Formula  System  Theory  Remark  Surface-normal component of the infrared intensity per cell [km/mol]
hydroxylated (101) face of α-cristobalite SiO2 with 4.9 OH nm⁻² present as single silanols  band of the bend of OH bonded to Si (the 3rd highest in wavenumber of 3 such; one mode per cell) at the reacting site before the step Ge-O-H* + Hf(NMe2)4 → Ge-O-Hf(NMe2)3* + HNMe2 (earlier: GeCl4 binds at O-H and loses Cl as HCl, then H2O replaces the grafted group's Cl with OH, releasing HCl (three times)), A_cell = 1.6 nm²  r2SCAN+rVV10  not checked against measurements  37